Simulation summary

Calculations on TiSr2KCl8 (P2/m, no. 10) with r2SCAN+U+rVV10 yield a local magnetic moment on Ti of 0.84 μB. With r2SCAN+U+rVV10, we obtain for CrBaCsCl6 (P312, no. 149) a local magnetic moment on Cr of 2.75 μB.